Calculated properties

PBEsol predicts that VGe2Sb (R3m) (remark: doubtful: it includes the strain energy of another functional's geometry) has a formation enthalpy of 0.20 eV per atom.
SevenNet-l3i5 (machine-learned potential) gives PtNiSi (No. 194) a formation enthalpy of -0.54 eV per atom.